MnGe2Te4 (R-3m), (0001) surface; r²SCAN+rVV10; work function: 4.8 eV
(001)-oriented U2CoGe2 surface (C2/m); r2SCAN meta-GGA; work function: 3.9 eV
(01-15)-oriented Y6Se3S2 surface (R-3m); r2SCAN meta-GGA; work function: 2.9 eV
(310)-oriented Nb5In surface (C2/m); r2SCAN meta-GGA; work function: 4.3 eV
(110)-oriented face-centered cubic Nd surface; r2SCAN meta-GGA; work function: 3.1 eV; vs experimental value: Nd (dhcp, P63/mmc): work function = 3.2 eV
(10-10)-oriented Zr5CuSb3 surface (P63/mcm); r²SCAN+rVV10; work function: 4.2 eV
(11-21)-oriented Li2BaPt3 surface (P6/mmm); r2SCAN meta-GGA; work function: 3.4 eV
(201)-oriented LaCu3Al2 surface (Cmmm); r2SCAN meta-GGA; work function: 3.7 eV
(111)-oriented Fe5Sn surface (Cmmm); r2SCAN meta-GGA; work function: 4.0 eV
(100)-oriented NaCl-type TbP surface; r2SCAN meta-GGA; work function: 4.0 eV
(110)-oriented LaPt5Ge2 surface (Immm); r2SCAN meta-GGA; work function: 3.8 eV
A15 Nb3Al (Pm-3n), (321) surface; r²SCAN+rVV10; work function: 3.9 eV
(105)-oriented Mn4Fe2Ga3 surface (I4/mmm); r2SCAN meta-GGA; work function: 4.2 eV
Y2Zn3 (Immm), (101) surface; r2SCAN meta-GGA; work function: 3.0 eV
(110)-oriented LiCaSnN surface (I4mm); r²SCAN+rVV10; work function: 3.1 eV
(21-31)-oriented LiAg3Au3 surface (P63/m); r2SCAN meta-GGA; work function: 4.3 eV
(111)-oriented Ti2TaGe2 surface (P4/mbm); r2SCAN meta-GGA; work function: 4.3 eV
(01-18)-oriented Y3Se2 surface (R-3m); r2SCAN meta-GGA; work function: 3.0 eV
(112)-oriented Tb2Ni2Zn surface (Immm), treated as non-magnetic; r2SCAN meta-GGA; work function: 3.4 eV
(20-21)-oriented PdPtBi2 surface (P-3m1); r2SCAN meta-GGA; work function: 4.2 eV
(201)-oriented Mn2CoB2 surface (P4/mbm); r2SCAN meta-GGA; work function: 4.9 eV
Zr3GeSi (Cmmm), (130) surface; r2SCAN meta-GGA; work function: 3.2 eV
Ni2NbSn (Fm-3m), (110) surface, no spin; r2SCAN meta-GGA; work function: 4.6 eV
(021)-oriented γ-ZrNiH3 surface, treated as non-magnetic; r2SCAN meta-GGA; work function: 4.7 eV